First-principles data

At the RPBE level, interstitial O at the asymmetric 53-degree grain boundary (12 -10 -2 3)/(-4 -6 10 13) in hcp Ru (site 1 of 161, sorted from most to least stable with an ML potential, 0.77 solute atoms nm⁻²) (remark: not checked against measurements) shows an E_seg relative to the most stable site in bulk Ru (negative if bound) of -2.38 eV.